Computed values

Calculations on a Be substitutional on Al (Be_Al) in cubic Al3Sc (Pm-3m) (rich limits set by the pure elements or spontaneous vacancies, ignoring other compounds) with r2SCAN meta-GGA (remark: not checked against measurements) yield a solution energy (Al-rich, Be from bulk Be) of 0.72 eV and a solution energy (Sc-rich, Be from bulk Be) of 0.06 eV.